1. trigonal lithium silver yttrium selenide Li3AgY4Se8 (P-3m1, trigonal): DFT-PBEsol electron effective mass m* 0.42 mₑ
2. Mn4Si7 (P-4c2), -0.8% uniaxial strain along [001]: DFT-PBEsol (remark: doubtful) electron effective mass m* 5.09 mₑ
3. tetragonal MnCd4S4Se (I-4, tetragonal), FM: DFT-r2SCAN electron effective mass m* 0.13 mₑ
4. monoclinic C3H3BrN2S3 (P21/m, monoclinic): r²SCAN+D3(BJ) (remark: doubtful) electron effective mass m* 3.57 mₑ
5. gamma-TeO2 (P212121): DFT-r2SCAN electron effective mass m* 0.68 mₑ
6. orthorhombic Zn3CdS2Se2 (Cmm2, orthorhombic): DFT-PBEsol electron effective mass m* 0.12 mₑ
7. rhombohedral SnGeSeTe (R3m, rhombohedral): DFT-PBEsol (remark: doubtful: the gap is so narrow that the bands may be inverted) electron effective mass m* 0.12 mₑ
8. tetragonal Al2GeSe (I-42d, tetragonal): DFT-HSE06 electron effective mass m* 0.33 mₑ
9. Ti3SnO8 (P2), +1.5% uniaxial strain along [100]: DFT-r2SCAN electron effective mass m* 1.62 mₑ
10. CsKP3 (Fmmm): MS-PBEl electron effective mass m* 1.39 mₑ
11. tetragonal Mg4Rb2Cs2Sb3As (I4mm, tetragonal), fixed Cs2K2Mg4Sb3As cell: DFT-r2SCAN electron effective mass m* 0.32 mₑ
12. ilmenite-type ZnGeO3, +1.5% shear deformation between [0001] and [1-100]: DFT-r2SCAN electron effective mass m* 0.25 mₑ
13. triclinic AuAgCaSiTe3Se (P1, triclinic): DFT-r2SCAN electron effective mass m* 0.46 mₑ
14. tetragonal beryllium gallium telluride BeGa2Te4 (I-4, tetragonal), biaxially strained by +1% in the (001) plane: HLE17 (remark: doubtful) electron effective mass m* 0.32 mₑ
15. BaLa2PbO6 (R-3): mBJ electron effective mass m* 0.89 mₑ
16. MgTl2CdF6 (P4/mmm), at 12 GPa: GAM electron effective mass m* 0.45 mₑ
17. triclinic Li4H16As3PC4O12 (P1, triclinic): r²SCAN+D4 (remark: doubtful: the cell isn't fully relaxed) electron effective mass m* 0.58 mₑ
18. trigonal BiK3As6Se12 (P-3, trigonal), under uniaxial strain of -1% in the [1-100] direction: DFT-PBEsol (remark: doubtful) electron effective mass m* 0.30 mₑ
19. monoclinic C20H18 (C2, monoclinic): r²SCAN+D3(BJ) electron effective mass m* 3.02 mₑ
20. triclinic strontium selenide Sr2Se3 (P-1, triclinic): DFT-HSE06 electron effective mass m* 0.33 mₑ
21. BaSr2CaS4 (Cmmm): PBEsol+D3 (remark: doubtful) electron effective mass m* 0.39 mₑ
22. tetragonal AlB4N5 (I-4m2, tetragonal), biaxially strained by -0.5% in the (100) plane: DFT (LDA) electron effective mass m* 0.50 mₑ
23. monoclinic TlLa2NaSe3S (C2/m, monoclinic), C2/m-type order, 50% pairs of dissimilar atoms: DFT-r2SCAN electron effective mass m* 0.80 mₑ
24. rhombohedral C6H18Cr2N12 (R-3, rhombohedral), under uniaxial strain of +0.8% in the [1-100] direction: rVV10 (remark: doubtful) electron effective mass m* 4.91 mₑ